Calculated properties

LiCu2F5 (No. 63), under uniaxial strain of +2.4% in the [001] direction, other dimensions fixed / DFT-PBEsol / average nearest-neighbor distance 1.924 Å / min. F–1NN distance 1.899 Å / longest F–X distance (X = first-shell neighbor) 2.147 Å
Zr10AlIn6Sn (No. 162), at the lattice parameters of Zr10AlPb6Sn / DFT-r2SCAN / average nearest-neighbor distance 2.925 Å / mean distance between the indium site and the 13 closest atoms 3.285 Å
AgSnAs (P42/mmc), on the lattice of AgPbAs / DFT-PBEsol / average nearest-neighbor distance 2.623 Å / mean distance between the tin site and the 4 closest atoms 2.986 Å
MnAuP (P-62m), on the lattice of MnNiP / DFT-PBE / average nearest-neighbor distance 2.202 Å / mean distance between the gold site and the 4 closest atoms 2.254 Å
ZrTi2GeO8 (Cm), +3% shear strain between [100] and [010] / DFT (LDA) / average nearest-neighbor distance 1.904 Å / min. O–1NN distance 1.837 Å / longest O–X distance (X = first-shell neighbor) 2.134 Å
In2Ga4AlAs7 (Imm2), on the lattice of In2Ga4AlP7 / DFT-PBEsol / average nearest-neighbor distance 2.400 Å / mean distance between the arsenic site and the 4 closest atoms 2.412 Å
PbCdS2 (P3m1), on the lattice of PbZnS2 / DFT-PBEsol / average nearest-neighbor distance 2.698 Å / mean distance between the cadmium site and the 6 closest atoms 2.639 Å
YInF6 (No. 123), +1.5% (110) biaxial strain, out-of-plane dimension fixed / DFT-r2SCAN / average nearest-neighbor distance 2.120 Å / min. In–1NN distance 2.078 Å / longest In–X distance (X = first-shell neighbor) 2.145 Å
NbC (niobium(IV) carbide) (No. 225), at the lattice parameters of ZrC / DFT-PBEsol / average nearest-neighbor distance 2.334 Å / mean distance between the niobium site and the 6 closest atoms 2.334 Å
SbB7N8 (No. 44), at the lattice parameters of AlB7N8 / PBE+D3(BJ) / average nearest-neighbor distance 1.472 Å / mean distance between the antimony site and the 3 closest atoms 1.773 Å
Sn2CrMoTe6, free-standing 2D crystal / DFT-PBE / average nearest-neighbor distance 2.792 Å / separation of the outermost nuclei along the surface normal 3.504 Å / a-axis length 7.141 Å / mean distance between the tin site and the 4 closest atoms 2.804 Å
Sn2ZrS6 (No. 164), at the lattice parameters of Sn2PtS6 / PBE+D3(BJ) / average nearest-neighbor distance 2.558 Å / mean distance between the zirconium site and the 6 closest atoms 2.549 Å
BaMoO3 (No. 221), at the lattice parameters of BaPbO3 / DFT-PBEsol / average nearest-neighbor distance 2.325 Å / mean distance between the molybdenum site and the 6 closest atoms 2.147 Å
NbAs (niobium monoarsenide) (No. 109), at the lattice parameters of NbP / DFT (LDA) / average nearest-neighbor distance 2.509 Å / mean distance between the arsenic site and the 6 closest atoms 2.510 Å
Sn3Ge3Si4 (Imm2), +1.5% uniaxial strain along [010], other dimensions held / DFT-PBE / average nearest-neighbor distance 2.520 Å / min. Sn–1NN distance 2.605 Å / longest Sn–X distance (X = first-shell neighbor) 2.815 Å
Sc3B5As8 (No. 6), at the lattice parameters of Al3B5As8 / DFT-PBEsol / average nearest-neighbor distance 2.116 Å / Sc-site bond distance averaged over the first neighbor shell 2.577 Å
TiPt (No. 51), at the lattice parameters of TiAu / DFT-PBE / average nearest-neighbor distance 2.799 Å / mean distance between the platinum site and the 12 closest atoms 2.890 Å
SnGeO4 (No. 150), at the lattice parameters of SnSiO4 / DFT-r2SCAN / average nearest-neighbor distance 1.802 Å / mean distance between the germanium site and the 4 closest atoms 1.734 Å
NaHS (sodium bisulfide) (No. 11), shear strain of +3.6% between the [001] and [010] directions / DFT-PBEsol / average nearest-neighbor distance 1.766 Å / min. S–1NN distance 1.366 Å / longest S–X distance (X = first-shell neighbor) 1.366 Å
pyrite-type magnesium ditelluride, +1.5% (111) biaxial strain, out-of-plane dimension fixed / DFT-PBE / average nearest-neighbor distance 2.866 Å / min. Te–1NN distance 2.794 Å / longest Te–X distance (X = first-shell neighbor) 3.016 Å
Ge2Ga2Te5 (No. 164), +2% (0001) biaxial strain, out-of-plane dimension fixed / rev-vdW-DF2 / average nearest-neighbor distance 2.868 Å / min. Ga–1NN distance 2.774 Å / longest Ga–X distance (X = first-shell neighbor) 3.131 Å
Cd4Se2STe (No. 25), under uniaxial strain of +3% in the [100] direction, other dimensions fixed / DFT-r2SCAN / average nearest-neighbor distance 2.651 Å / min. Se–1NN distance 2.679 Å / longest Se–X distance (X = first-shell neighbor) 2.699 Å
CaTaO3 (No. 221), at the lattice parameters of SrTaO3 / DFT-PBEsol / average nearest-neighbor distance 2.178 Å / mean distance between the calcium site and the 12 closest atoms 2.845 Å
anatase-type tin(IV) oxide (No. 141), -4.5% (100) biaxial strain, out-of-plane dimension fixed / DFT-PBEsol / average nearest-neighbor distance 1.990 Å / min. Sn–1NN distance 1.969 Å / longest Sn–X distance (X = first-shell neighbor) 2.064 Å
B2AsSb (R3m), on the lattice of B2PSb / DFT-r2SCAN / average nearest-neighbor distance 2.072 Å / mean distance between the arsenic site and the 4 closest atoms 2.080 Å
CoB (Pnma), -3.6% uniaxial strain along [100], other dimensions held / DFT-PBEsol / average nearest-neighbor distance 1.940 Å / min. B–1NN distance 1.851 Å / longest B–X distance (X = first-shell neighbor) 2.091 Å
AlTaO4 (aluminum orthotantalate) (No. 36), shear strain of +6.75% between the [001] and [010] directions / DFT-r2SCAN / average nearest-neighbor distance 1.835 Å / min. Al–1NN distance 1.779 Å / longest Al–X distance (X = first-shell neighbor) 1.993 Å
TiSeTe (P-6m2), on the lattice of MoSeTe / rev-vdW-DF2 / average nearest-neighbor distance 2.658 Å / mean distance between the titanium site and the 6 closest atoms 2.658 Å
Cd3HgS4 (No. 215), at the lattice parameters of Cd3HgSe4 / DFT-PBEsol / average nearest-neighbor distance 2.633 Å / mean distance between the sulfur site and the 4 closest atoms 2.638 Å
Rb2CdHfS4 (No. 187), at the lattice parameters of Rb2CdHfSe4 / DFT-PBE / average nearest-neighbor distance 2.705 Å / S-site bond distance averaged over the first neighbor shell 2.645 Å
TaMoSeTe3, free-standing 2D crystal / DFT-r2SCAN / average nearest-neighbor distance 2.659 Å / separation of the outermost nuclei along the surface normal 3.694 Å / a-axis length 3.581 Å / lattice constant b 6.197 Å / mean distance between the tantalum site and the 6 closest atoms 2.743 Å
α-cesium fluorosulfinate (No. 62), -3% (001) biaxial strain, out-of-plane dimension fixed / DFT-PBEsol / average nearest-neighbor distance 1.842 Å / min. F–1NN distance 1.753 Å / longest F–X distance (X = first-shell neighbor) 1.753 Å